First-principles data

We ran HSE06 on r2SCAN geometries on an O atom (bonded to 1 Ga and 2 Zn; 3.50 Å from the defect) at an O vacancy holding one H (charge -1; as H on metal; the missing O was bonded to 1 Ga and 2 Zn; nearest metals Ga at 1.8 Å, Zn at 2.3 Å, Zn at 2.7 Å, In at 3.1 Å and Ga at 3.8 Å) in amorphous InGaZnO4 of low density (4.75 g/cm³) (remark: such values missed their lab check; a learned potential made the glass; metals trap two of the electrons, and in HSE06 such forms are almost never as stable as charge +1) and found that its oxygen-17 quadrupolar coupling C_Q is 4.89 MHz.